{"compound": "Sb4As2Te3", "space_group": "P-3m1", "system": "scheme: MBD-FI, parts: layers", "method": "HSE06 without dispersion (on r2SCAN+D4's structures)", "exfoliation energy per unit area from dispersion-uncorrected HSE06 [meV/Å^2]": 1.2}